First-principles data

crystal & space group & case & method & calculated widest gap near the Fermi level [eV] & calculated gap between filled and empty levels [eV] \\
\hline
Al4P3As & Pm & Ge_{Al} (site 5 of 8), 4.17% Ge doping & LDA & 1.388 & 0.000 \\